Computed values

aqueous half-reaction [Cu(C5H7O2)(H2O)4]⁺ + e⁻ ⇌ [Cu(C5H7O2)(H2O)] + 3 H2O, ligand, in any protonation state: acetylacetonate / r2SCAN-D4/SMD//B3LYP-D4 with no outer waters and a literature proton hydration energy (remark: the same calculation in ωB97M-V/SMD missed its lab check; the method's mean absolute error on like measurements is 0.26 V) / E° vs SHE -0.26 V
amorphous Ga2O3, O atom (bonded to 3 Ga; 2.91 Å from the defect) at an O vacancy holding one H (charge +1; as H on metal; the missing O was bonded to 3 Ga; nearest metals Ga at 1.9 Å, Ga at 2.2 Å, Ga at 2.3 Å, Ga at 3.3 Å and Ga at 3.7 Å) / DFT-r2SCAN (remark: such values missed their lab check; a learned potential made the glass) / C_Q(¹⁷O) 6.26 MHz / EFG tensor asymmetry 0.18